1. strontium yttrium niobate (Fm-3m): r2SCAN+rVV10 density 5.22 g/cm3, decomposition energy (negative if stable) 73 meV atom⁻¹, cohesive energy (E_coh) 6.59 eV per atom
2. Mg2Al2Te2Se3 (P-3m1): rev-vdW-DF2 density 4.18 g/cm3, decomposition energy (negative if stable) 5 meV atom⁻¹